Computed values

Task: estimate the PBE result for BaCdOSe (Pm).
Answer: crystal density 5.738 g/cc, avg. NN distance rNN 2.443 angstrom, lattice parameter a 7.160 angstrom, b-axis lattice constant 3.919 angstrom, c-axis lattice parameter 14.30 angstrom and β (conventional cell) 96.07 °

Q: What does r²SCAN0 give for trigonal Pb8SSe4Te3 (P3m1)?
A: The theoretical band-gap energy is 2.26 eV.

Q: What does r2SCAN give for rhombohedral LiHF2 (lithium hydrogen difluoride) (R-3m)?
A: The V/N is 8.5 Å³ per atom.

Task: estimate the LDA result for C14 Laves phase TiFe2 (P63/mmc) (-2.4% biaxial strain in the (0001) plane, other dimensions held) (remark: doubtful).
Answer: total magnetic moment per atom 0.00 μB/atom